r²SCAN gives Ca2Ta2O7 (Cmcm) an electron effective mass me* along the a direction of 0.38 m0, an electron mass parallel to the c-axis of 1.4 m0 and an electron effective mass along the b axis of 1.6 m0.
r²SCAN gives CaMgRhIn3 (Pmma) a CIELAB lightness L* of 82, a CIE 1976 a* coordinate of 1, a CIELAB b* of 1 and a CIELAB chroma C* of 1.
r2SCAN+rVV10 gives C13H10Cl2O3 (P-1) a per-atom electron population of the occupied Cl(3p) states of 5.1 and a normalized first moment of the occupied Cl 3p projected density of states about the VBM of -3.07 eV.
r2SCAN+rVV10 shifted to the HSE06 gap predicts that NaCeTeS (R3m) has a refractive index n (λ → ∞) of 2.32, an electronic part of the relative permittivity (εel) of 5.37, a real part of the complex refractive index at 589 nm of 2.46, a birefringence in the long-wavelength limit of 0.115, an optical anisotropy Δn (589 nm) of 0.157 and an absorption threshold for vertical transitions at α = 1 μm⁻¹ of 2.36 eV.
r²SCAN gives MoAl12 (Im-3) an elastic modulus c11 of 182 GPa, an elastic modulus c12 of 53.0 GPa and an elastic modulus c44 of 64.2 GPa.
r²SCAN gives LuAuAl (P-62m) a Lu 5d partial density of states at the Fermi level per eV per Lu atom of 0.69, a Lu 4f partial density of states at the Fermi level per eV per Lu atom of 0.003, an Au 5d partial density of states at the Fermi level per eV per Au atom of 0.077 and an Al 3p partial density of states at the Fermi level per eV per Al atom of 0.46.
r²SCAN gives ZnHf(SO4)3 (R3c) an E_hull of 0.0 meV per atom, a cohesion energy of 4.88 eV atom⁻¹, a density of 3.56 g/cm³ and a ΔEf with SOC of -1.893 eV atom⁻¹.
r2SCAN+rVV10 shifted to the HSE06 gap predicts that Hg2As3Cl (C2/c) has a refractive index at 589 nm in a direction 41° from the a axis of 3.98, a n (E ∥ b, λ = 589 nm) of 4.10 and a refractive index (589 nm, 31° from c) of 4.82.
r²SCAN predicts that Pd5Sb (C2/m) has an intensity reflection coefficient at 450 nm of 53 %, an intensity reflection coefficient at 550 nm of 59 %, an intensity reflection coefficient at 633 nm of 63 % and an intensity reflection coefficient at 650 nm of 64 %.
r2SCAN+rVV10 gives BaCu2SnTe4 (I222) a nearest-neighbour bond length d(Cu–Te) of 2.47 Å, a nearest-neighbour bond length d(Sn–Te) of 2.77 Å and a nearest-neighbour bond length d(Ba–Te) of 3.59 Å.
r²SCAN gives HfZr3Al8 (P3m1) a formation enthalpy of -0.58 eV atom⁻¹.
r2SCAN shifted to the HSE06 gap predicts that TlPb2AlF8 (P-1) has a refractive index n (λ → ∞) of 1.74, an electronic part of the relative permittivity (εel) of 3.02, a real part of the complex refractive index at 589 nm of 1.77, a birefringence in the long-wavelength limit of 0.039, an optical anisotropy Δn (589 nm) of 0.043 and a V-number of 35.
r²SCAN predicts that La2ScAg (Imm2) has a formation enthalpy of -0.09 eV atom⁻¹.
r2SCAN+rVV10 gives Y4Bi3P (Cmmm) an Y 4d partial density of states at the Fermi level per eV per Y atom of 0.16, a Bi 6s partial density of states at the Fermi level per eV per Bi atom of 0.001, a Bi 6p partial density of states at the Fermi level per eV per Bi atom of 0.11 and a P 3p partial density of states at the Fermi level per eV per P atom of 0.055.
r²SCAN predicts that Sc4SiC2Bi (P-6m2) has a formation enthalpy of -0.71 eV atom⁻¹.
r²SCAN predicts that TiNb4Sn (Cmmm) has an electric field gradient Vzz at Ti of -3.98 ×10²¹ V/m², an electric field gradient asymmetry η at the titanium nucleus of 0.26, a Ti quadrupolar coupling magnitude of 23.8 MHz, a Ti NQR frequency ν_NQR (highest line) of 5.06 MHz, an electric field gradient Vzz at Sn of 3.52 ×10²¹ V/m² and an electric field gradient asymmetry η at the tin nucleus of 0.94.
r²SCAN gives Li2Sc2Au2InAl (P-4m2) an atomic volume of 17.2 Å³/atom.
r2SCAN+U gives BaLaCoTaO6 (Cm) a splitting between the top valence band and the next same-spin band of 0.07 eV.
r2SCAN+rVV10 predicts that Cs2AuH (Cmcm) has a formation enthalpy of -0.28 eV atom⁻¹.
r2SCAN+rVV10 gives Rb6AsP (P-6m2) a basal-plane hole effective mass of 2.2 m0 and a hole effective mass along c of 3.6 m0.
r2SCAN+rVV10 shifted to the HSE06 gap predicts that Cs3La2TbS6 (C2/m) has a refractive index at 589 nm normal to the ab plane of 2.19, a n (E ∥ b, λ = 589 nm) of 2.28 and a na(589 nm) of 2.28.
r²SCAN predicts that Hf2RhIr (Pmmn) has a ħω_p (intraband, unscreened) of 4.75 eV, a smallest eigenvalue of the unscreened plasma frequency tensor of 3.98 eV, a lowest volume plasmon energy Ep of 13.65 eV, a −ε1/ε2 at 633 nm of 0.12, a solar-weighted absorptance of an optically thick sample of 42 % and a VLT (10 nm film) of 32 %.
r²SCAN predicts that Zr4PtAu (P4/mcc) has a ħω_p (intraband, unscreened) of 2.48 eV, a smallest eigenvalue of the unscreened plasma frequency tensor of 2.20 eV, a lowest volume plasmon energy Ep of 14.80 eV, a −ε1/ε2 at 633 nm of 0.36, a solar-weighted absorptance of an optically thick sample of 36 % and a VLT (10 nm film) of 25 %.
r2SCAN+rVV10 predicts that Tl5Os2Br12 (P-1) has a formation enthalpy of -0.53 eV atom⁻¹.
r²SCAN predicts that TaFeNiRu (Pmmm) has a density of states at the Fermi energy of 0.47 per eV per atom.
r²SCAN predicts that Ca(BF4)2 (C2/c) has an elastic modulus c11 of 37.1 GPa, an elastic modulus c12 of 7.4 GPa, an elastic modulus c13 of 6.6 GPa, an elastic modulus c22 of 2.1 GPa, an elastic modulus c23 of -1.5 GPa and an elastic modulus c33 of 25.1 GPa.
r²SCAN gives CaRhZn4 (F-43m) a density of states at the Fermi energy of 0.61 per eV per atom.
r2SCAN+rVV10 shifted to the HSE06 gap gives C5H9O4PS (Pna21) a refractive index n (λ → ∞) of 1.67, an electronic part of the relative permittivity (εel) of 2.80, a real part of the complex refractive index at 589 nm of 1.69, a birefringence in the long-wavelength limit of 0.095, an optical anisotropy Δn (589 nm) of 0.101 and a V-number of 52.
r²SCAN gives Pb2IF3 (Cmcm) an electric field gradient Vzz at Pb of -23.6 ×10²¹ V/m², an electric field gradient asymmetry η at the lead nucleus of 0.09, an electric field gradient Vzz at I of -5.31 ×10²¹ V/m², an electric field gradient asymmetry η at the iodine nucleus of 0.03, an I quadrupolar coupling magnitude of 88.4 MHz and an I NQR frequency ν_NQR (highest line) of 26.5 MHz.
r2SCAN+U+rVV10 gives Cu2PdF8 (C2/m) a maximum spin moment within an atomic sphere of 0.77 μB.
r²SCAN predicts that Ca2PdGa2 (C2/m) has a Bader volume averaged over Ca sites of 15.2 Å3, a Bader volume averaged over Pd sites of 27.0 Å3 and a Bader volume averaged over Ga sites of 28.0 Å3.
r2SCAN shifted to the HSE06 gap gives KBe4P3 (P4/mmm) a refractive index n (λ → ∞) of 2.77, an electronic part of the relative permittivity (εel) of 7.70, a real part of the complex refractive index at 589 nm of 2.91, a birefringence in the long-wavelength limit of 0.111, an optical anisotropy Δn (589 nm) of 0.009 and an absorption threshold for vertical transitions at α = 1 μm⁻¹ of 1.65 eV.